| formula | space group | system | theory | remark | result | lab value |
|---|---|---|---|---|---|---|
| Mn3WO6 | R3 | neutral O vacancy (site 2 of 2), 40-atom cell | HSE06 hybrid DFT | - | mean radial displacement of the defect's first coordination shell (positive outward) -0.049 angstrom; max. displacement of host atoms 0.172 angstrom | - |
| CuSrBaSi2O7 | P2_1, no. 4 | - | HSE06 hybrid DFT | - | mean Ba–neighbor distance (8 nearest neighbors) 2.812 angstrom; mean Sr–neighbor distance (8 nearest neighbors) 2.690 angstrom | - |
| BiSnAg2Au2(100) surface | I4mm, no. 107 | 8.3 Å film | r2SCAN meta-GGA | - | surface energy σ 0.72 J/m2 | - |
| SnAg4Au4(110) surface | I4/mmm, no. 139 | 18.9 Å film | r2SCAN+SOC | doubtful | DOS within ~0.2 eV of E_F 0.295 states/eV per atom | - |
| SrCsSbBr6 | P312, no. 149 | neutral point defect Sb_{Br}, 27-atom cell | LAK | - | cell spin magnetic moment 2 μ_B; maximum local spin moment 0.678 μ_B | - |
| Nb4Pt | Fmmm | (100) surface, 3.4 Å film | SevenNet-l3i5 (machine-learned potential) | - | surface energy σ 1.82 J/m2 | - |
| Na2FeSe2 | Ibam | neutral Fe interstitial, 30-atom cell | r2SCAN meta-GGA | not the ground state | calculated width of the largest electronic gap close to E_F 0.607 eV; calculated electronic gap between occupied and empty levels 0.607 eV | - |
| Sn3Ni2IrLa3 | P-62m, no. 189 | - | TM | - | calculated electronic band gap 0.00 eV | - |
| Cd3Se2Te(100) surface | Imm2, no. 44 | 13.2 Å film | r2SCAN meta-GGA | - | surface energy σ 0.31 J/m2 | - |
| InGaSbAlAs4 | I-4, no. 82 | - | r2SCAN meta-GGA | - | average volume per atom 26.9 Å^3/atom | - |
| RbCl | R3m, no. 160 | - | LAK | - | calculated width of the largest electronic gap close to E_F 5.198 eV; calculated electronic gap between occupied and empty levels 5.198 eV | RbCl (NaCl type, Fm-3m): band gap 8.2 eV |
| VZnO3(001) surface | Pnma, no. 62 | 5.0 Å film | HSE06 hybrid DFT | - | magnetic moment 0.20 μ_B/atom | - |